formula & symmetry & functional & result \\
\hline
monoclinic Au$_{2}$CuKS$_{2}$ & P2/c, #13 & r²SCAN & optical permittivity ε$_{opt}$ 5.80; lowest optical phonon frequency 28 cm-1; ω$_{max}$(Γ) with LO–TO splitting 391 cm-1; K vibrational wavenumber (in phase with its own images) 75 cm-1 \\
Bi2SeCl & R-3m & r2SCAN+rVV10 & calculated density 6.97 g cm⁻³; E$_{compound}$ − E$_{competing}$ phases 40 meV atom⁻¹; crystal binding energy relative to isolated atoms 2.85 eV per atom; Fermi-level density of states 0.11 per eV per atom \\
tetragonal Os$_{2}$P$_{2}$Sr & I4/mmm, #139 & r²SCAN & calculated density 9.42 g cm⁻³; E$_{compound}$ − E$_{competing}$ phases -72 meV atom⁻¹; crystal binding energy relative to isolated atoms 5.69 eV per atom; Fermi-level density of states 0.35 per eV per atom \\
trigonal Li$_{2}$MnP$_{2}$ & P-3m1, #164 & r²SCAN & maximum on-site magnetic moment 3.35 Bohr magnetons; magnetic polarization J 0.47 T; magnitude of the spin polarisation P at the Fermi energy 79 %; magnetic energy difference ΔE = E$_{other}$ − E$_{FM}$ (lowest-energy other order) 16 meV per magnetic atom \\